First-principles data

Task: estimate the r2SCAN with semicore states result for an O atom (bonded to 2 In, 1 Ga and 1 Zn at 1.82 to 2.53 Å) in low-density amorphous InGaZnO₄ (5.24 g/cm³) (defect-free, quenched sample 8) (remark: such values missed their lab check; a learned potential made the glass).
Answer: quadrupole coupling C_Q of ¹⁷O -2.03 MHz

Q: What does r2SCAN ΔSCF on r2SCAN+rVV10 geometries give for an Al atom (in AlCl2; bonded to 2 Cl, and to 3 Rh of the surface) of reacted AlCl3 (split into AlCl2 (on Rh) and Cl (on Rh)) on Rh(111) (clean surface) (coverage 1.01 per nm²) (remark: not checked against measurements; other products may be lower)?
A: The core-level Al 2p3/2 binding-energy shift (relative to Al bonded to 3 Cl in gaseous AlCl3, after adding the adsorbate-free surface's work function) is -4.28 eV, the initial-state part of the Al 2p3/2 shift (relative to Al bonded to 3 Cl in gaseous AlCl3, after adding the adsorbate-free surface's work function) is -1.17 eV and the final-state (screening) part of the Al 2p3/2 shift (relative to Al bonded to 3 Cl in gaseous AlCl3, after adding the adsorbate-free surface's work function) is -3.11 eV.

Task: estimate the CCSD(T)//ωB97X-D3(BJ) result for the electron-induced heterolytic cleavage CFClI → CFCl⁺ + I⁻ in the gas phase (remark: not checked against measurements).
Answer: thermochemical threshold energy at 0 K 8.37 eV

Q: What does CCSD(T)//ωB97X-D3(BJ) give for the gas-phase dissociative ionization e⁻ + CoFCl → CoCl + F⁺ + 2 e⁻ (remark: not checked against measurements; spin-contaminated)?
A: The thermochemical threshold energy at 0 K is 22.65 eV.

Q: What does r2SCAN meta-GGA give for a free-standing [111] NW (diameter 0.99 nm) of Cu (Fm3̄m, #225) (42 atoms per repeat)?
A: The mean change in bond length on relaxing from the ideal cut is -1.2 % and the largest distance between nuclei across the wire is 8.8 Å.

Q: What does ωB97M-V//ωB97X-D3(BJ) give for gaseous Rh(SiH3)Cl2?
A: The energy of the singlet relative to the triplet is 14.3 kJ/mol.

Task: estimate the DFT-LDA result for La-doped wurtzite AlN with La on 16.7% of cation sites (stress-free, one quasi-random Al40La8N48 cell, single domain) (remark: not checked against measurements).
Answer: piezoelectric constant e33 1.38 C/m², piezoelectric constant e31 -0.66 C/m², piezoelectric constant e15 -0.63 C/m² and piezoelectric constant e31,f of a clamped film -1.17 C/m²

Task: estimate the PBE0-D3(BJ)//ωB97X-D3(BJ) result for gaseous SnCl3(NHMe) (name: trichloro(methylamido)tin) (remark: not checked against measurements; the ion is at best metastable).
Answer: adiabatic ionization energy 8.70 eV

Q: What does harmonic transition-state theory on r2SCAN+rVV10//rev-vdW-DF2 give for loss of a C atom from CH₃C(C)O* to the Ru(0001) surface, leaving CH₃CO* + C* (remark: the same calculation in rev-vdW-DF2 missed its lab check on barriers)?
A: The log10 of the forward rate constant in s⁻¹ (200 °C) is 8.1, the log10 of the forward rate constant in s⁻¹ (300 °C) is 8.9, the log10 of the forward rate constant in s⁻¹ (400 °C) is 9.5 and the log10 of the backward rate constant in s⁻¹ (300 °C, per site at unit coverages) is 6.2.

Task: estimate the HSE06 hybrid DFT result for (Li, Hf)-codoped w-GaN with Li on 8.33% and Hf on 16.7% of cation sites (stress-free, one quasi-random Ga36Hf8Li4N48 cell, single domain) (remark: the same calculation in r2SCAN+rVV10 missed its lab check).
Answer: piezoelectric constant d33 8.5 pm/V, piezoelectric constant d31 -3.1 pm/V, piezoelectric constant d15 -3.2 pm/V and piezoelectric constant d33,f of a clamped film (along c) 6.02 pm/V

Task: estimate the r2SCAN-D4//ωB97X-D3(BJ) result for the gas-phase ligand exchange Ir(CH2CHCH2)(CO)3 + Al(CH3)3 → Ir(CH3)(CO)3 + Al(CH2CHCH2)(CH3)2 (remark: not checked against measurements).
Answer: reaction enthalpy at 298 K 43.9 kJ/mol

Q: What does scalar-relativistic r2SCAN give for the strontium–palladium neutral-atom pair in isolation (lowest electronic state found, the interaction energy over the bare nuclei's repulsion) (remark: not checked against measurements)?
A: The screening function (1.3 Å apart) is 0.00235, the screening function (1.4 Å apart) is 0.00155, the screening function (1.5 Å apart) is 0.000989, the screening function (1.6 Å apart) is 0.000591, the screening function (1.8 Å apart) is 0.000120 and the screening function (2 Å apart) is -0.000105.

Q: What does r2SCAN meta-GGA give for a Ni vacancy defect (VNi) in Ni₂Si (Pnma, #62) (remark: not checked against measurements)?
A: The migration volume (along c) is 2.9 Å³, the Vineyard attempt frequency (along c) is 3.3 THz and the magnitude of the saddle's imaginary frequency (along c) is 4.1 THz.

Q: What does r2SCAN with HSE06 band edges give for a substitutional Ru impurity at the Al site (RuAl) in ordered Sc₀.₁₂₅Al₀.₈₇₅N (Cm, #8) (an ordered alloy, on the 2a site with 4 N neighbours at a mean 1.91 Å) (remark: less sure for a partly filled d or f shell; the host's gap may be too narrow)?
A: The transition level above valence band (-1/-2) is 3.97 eV and the transition level below conduction band (-1/-2) is 1.38 eV.

Task: estimate the r2SCAN+rVV10 result for the etch step (*O)3SiF + HCOOH(g) → (*O)2SiF(OCHO) + *OH (HCOOH breaking the Si-O back bond) on hydroxylated (101) face of α-cristobalite (SiO₂) bearing 4.9 Q³ silanols per nm² (1.63 nm² cell).
Answer: zero-point correction to the activation barrier (from the adsorbed state) -0.04 eV, zero-point correction to the transition-state energy (relative to the separated reactants) 0.01 eV, zero-point correction to the adsorption energy before reaction 0.05 eV and zero-point correction to the reaction energy (from the separated reactants to the product) 0.03 eV

Q: What does ωB97M-V/SMD//B3LYP-D4 give for the SiH(OSiH₃)₂–OSiH₃ + HF/H₃O⁺ reaction in water (Si–O cleavage, cluster model of hydrogen silsesquioxane) (3 further explicit waters, etchant at 1 mol/L, its parts already together, associative path) (remark: this method missed its lab check)?
A: The electronic energy of the reactant complex relative to the separated reactants is -31.0 kJ/mol, the electronic energy of the first transition state relative to the separated reactants (Si-F forms and 3 H transfers) is 4.1 kJ/mol, the electronic energy of the first intermediate relative to the separated reactants (adduct) is -28.0 kJ/mol, the electronic energy of the second intermediate relative to the separated reactants (adduct) is -28.0 kJ/mol, the electronic energy of the second transition state relative to the separated reactants (Si-O breaks) is -26.9 kJ/mol and the electronic energy of the product complex relative to the separated reactants is -45.7 kJ/mol.

Q: What does r2SCAN meta-GGA give for a substitutional Fe impurity at the Ti site (FeTi) in tetragonal perovskite BaTiO₃ (remark: the perfect host is probably unstable at 0 K; this charge state isn't settled)?
A: The Bader charge of the Fe atom (defect charge +2) is 1.94 e.

Q: What does ωB97M-V//r2SCAN+rVV10 give for the reaction Al(CH3)3(g) + NH2* → NH(Al(CH3)2)* + CH4(g) (exchange with a surface group; the two bonds swap partners) at a surface Ga atom on H-terminated GaN(0001) apart from the reaction site (H on three top atoms in four, a neighbouring Ga bears H, 1.05 nm² cell) (remark: not checked against measurements; other bonds change too; the surface rearranged as it relaxed)?
A: The reaction energy (from the separated reactants to the separated products) is -1.89 eV, the reaction energy (from the separated reactants to the adsorbed products, before desorption) is -2.03 eV and the desorption energy of the gaseous product is 0.13 eV.

Q: What does harmonic transition-state theory on optB88-vdW//rev-vdW-DF2 give for the surface reaction Mo(NH)(PF₃)₃(ads) → Mo(PF₃)₃(ads) + NH(ads) on Mo/N-terminated β-Mo₂N(001) (remark: the same calculation in rev-vdW-DF2 missed its lab check on barriers)?
A: The log10 of the forward rate constant in s⁻¹ (200 °C) is 7.9, the log10 of the forward rate constant in s⁻¹ (300 °C) is 8.9, the log10 of the forward rate constant in s⁻¹ (400 °C) is 9.6 and the log10 of the backward rate constant in s⁻¹ (300 °C, per site at unit coverages) is 8.3.

Q: What does PBEsol on r2SCAN geometries give for V substituting for Ta in amorphous Ta₃₆Si₁₄N₅₀ (mean over sites) (remark: not checked against measurements; a learned potential made the glass; only 1 site gave a value)?
A: The substitution energy (against bulk V and bulk Ta) is -0.15 eV.

Task: estimate the rev-vdW-DF2 result for the bond-breaking step that turns adsorbed CH₃C(CH)NCCH into adsorbed CH₃C(C)NCCH plus hydrogen adatom on Co/Si-terminated CoSi(100) (remark: not checked against measurements).
Answer: reaction energy (each species adsorbed separately) 0.61 eV

Q: What does ωB97X-D3(BJ) give for the gas-phase abstraction Si(CH3)4 + OH → Si(CH2)(CH3)3 + H2O?
A: The activation entropy at 298 K and 1 bar (from separated reactants, doublet path) is -107.0 J/(mol K) and the zero-point contribution to the activation enthalpy (from separated reactants, doublet path) is -5.4 kJ/mol.

Task: estimate the ωB97M-V/C-PCM//B3LYP-D4 result for the wet chemical oxidation of the Si-Ge bond in SiGe (cluster model Si(SiH₃)₂(OH)-GeH₃) by HO₂⁻ in water (3 further explicit waters, etchant at 1 mol/L, multistep oxidation) (remark: this method missed its lab check; ωB97M-V's barriers for Ge and SiGe are far above those from measured etch rates).
Answer: Gibbs energy barrier at 25 °C (largest rise from the reactants or any minimum reached first) 25.7 kJ/mol and log10 of the Eyring rate per bond in s⁻¹ (25 °C, 1 mol/L of etchant) 8.3

Task: estimate the PBEsol ΔSCF on r2SCAN+rVV10 geometries result for a surface Al atom (bonded to 3 O, and to O of the adsorbate; 0.5 Å above the adsorbate-free surface's top heavy atom) beside reacted EtCOOH (split into C3H5O2 (on Al) and H (on O)) on pristine (0001) facet of α-phase Al₂O₃ (coverage 0.73 per nm²) (remark: its calibration, in a metal, may not carry over; other products may be lower).
Answer: core-level Al 2p3/2 binding energy (from the vacuum level of the adsorbate-free surface, calibrated to one measured line) 78.64 eV

Task: estimate the r2SCAN meta-GGA result for the O atom (of those within 4 Å) whose 1s level changes most at interstitial H (charge -1) in amorphous InZnO_x (In/Zn = 1/2) (remark: such values missed their lab check; a learned potential made the glass; some sites may ionize in a larger cell; some sites aren't minima in HSE06; some sites include a lasting rearrangement of the glass; most sites probably have a lower form).
Answer: size of the quadrupole coupling C_Q of ¹⁷O (mean over 8 sites) 2.71 MHz, size of the quadrupole coupling C_Q of ¹⁷O (lowest of 8 sites) 1.07 MHz, size of the quadrupole coupling C_Q of ¹⁷O (highest of 8 sites) 4.87 MHz and scatter (1σ) of the size of the quadrupole coupling C_Q of ¹⁷O (over 8 sites) 1.17 MHz

Task: estimate the r2SCAN meta-GGA result for the 36 Ga atoms in In-Ga-Zn oxide (amorphous, 1:2:1 metal atomic ratio) (defect-free, quenched sample 2) (remark: not checked against measurements; a learned potential made the glass).
Answer: standard deviation over atoms of the initial-state Ga 1s shift 0.19 eV, lowest initial-state Ga 1s binding-energy shift (relative to their mean) -0.33 eV and highest initial-state Ga 1s binding-energy shift (relative to their mean) 0.32 eV

Q: What does LAK on r2SCAN+rVV10 geometries give for 2H-WSe₂:V (P63/mmc, [V] = 5.0×10²⁰ cm⁻³, 3.12% of W sites) (bulk layered crystal, periodic array of neutral dopants, at the undoped r2SCAN+rVV10 lattice, no spin-orbit coupling) (remark: not checked against measurements)?
A: The Fermi level below the valence band edge (undoped host with as many holes in rigid bands) is 0.264 eV and the density of states at the Fermi level (undoped host with as many holes in rigid bands) is 4.2e+21 per eV per cm³.

Task: estimate the r2SCAN + T-matrix and Boltzmann transport result for Co on Al's site in wurtzite AlN (P63mc) (charge -1, 3 unpaired electrons, no free-carrier scattering, 1e20 defects/cm³) (remark: this method missed its lab check on dopants that give free carriers; the defect's scattering is probably a little low; leaves out scattering by the defect's spin or reorientation).
Answer: mean phonon-defect scattering rate from the force-constant change alone (2 THz) 0.15 ns⁻¹, mean phonon-defect scattering rate from the force-constant change alone (3 THz) 0.77 ns⁻¹, mean phonon-defect scattering rate from the force-constant change alone (4 THz) 2.7 ns⁻¹, mean phonon-defect scattering rate from the force-constant change alone (6 THz) 44 ns⁻¹, mean phonon-defect scattering rate from the force-constant change alone (8 THz) 78 ns⁻¹ and mean phonon-defect scattering rate from the force-constant change alone (12 THz) 65 ns⁻¹

Q: What does r2SCAN meta-GGA give for the IDB*-type inversion domain boundary on the (101̄0) plane of BeO (P6₃mc, #186) (under 2% tensile biaxial strain in the plane)?
A: The expansion normal to the fault is 0.015 Å.

Q: What does rev-vdW-DF2//r2SCAN+rVV10 give for Si(OEt)4 adsorbed on Si(100)-(2×1), with one F on each dimer atom (coverage 0.85 per nm², intact) (remark: not checked against measurements; at best metastable, as a reacted form is lower in r2SCAN+rVV10)?
A: The adsorption energy (negative if bound) is -0.43 eV.

Q: What does DFT-LDA give for SnS-structured monolayer GeS (at +2% strain along the armchair axis with the other axis held, uniform polarization reversal at fixed lattice) (remark: not checked against measurements)?
A: The switching barrier is 114.26 meV per 4-atom cell.

Q: What does RPBE//rev-vdW-DF2 give for the bond-breaking step that turns adsorbed Ti(NH₃)Cl₄ into adsorbed Ti(NH₃)Cl₃ plus chlorine adatom on N/Ti-terminated TiN(100)?
A: The activation barrier from the adsorbed reactant is 0.91 eV.